Computed values

* Na3TeF (Pm-3m), -2.4% biaxial strain in the (001) plane, other dimensions held: HSE12+SOC lowest optical-branch frequency at the BZ center (negative for an imaginary mode) 117.7 1/cm